DFT results

We ran PET-OMat-S (machine-learned potential) on WRu2Zn [Fm-3m] and found that its V/N is 14.4 Å3/atom.

When W2Mo2SSe7 [P3m1] is calculated with GFN1-xTB (tight binding) (remark: doubtful: it relaxed to a cell whose proportions differ from the given one's by over 8%), the V/N is 19.0 Å3/atom.